Mn₅B₆ [Cmmm], ferromagnetically ordered
functional: DFT-r2SCAN
lattice constant a: 2.943 Å
lattice constant b: 20.53 Å
lattice constant c: 2.989 Å
density: 6.242 g/cm³
mean distance to the nearest neighbour: 1.953 Å